Computed values

compound & case & theory & d(H–O) of the new bond in the product [Å] & d(O–Hf) of the new bond in the product [Å] \\
\hline
bare monoclinic HfO2(-111) & reaction MeOH → OMe* + H* (dissociative adsorption), 1.31 nm² cell & r2SCAN+rVV10 & 0.98 & 2.01 \\